Simulation summary

At the r2SCAN meta-GGA level, LaPtP (P6_3/mmc) shows a density of 9.52 g/cm³, an energy above competing phases of -90 meV/atom, a cohesive energy of 5.88 eV/atom and a states at Fermi level of 0.28 per eV per atom.